DFT results

| Formula | Symmetry | Method | Remark | E<sub>ads</sub>(H) − E<sub>ads</sub>(Cl) (r2SCAN) [eV] |
|---|---|---|---|---|
| rhombohedral Ta<sub>3</sub>C | R-3m | r2SCAN | +1.80 eV and +1.41 eV on other faces | 1.42 |
| rhombohedral Ta<sub>4</sub>C<sub>3</sub> | R3m | r2SCAN | +1.31 eV on another face | 1.61 |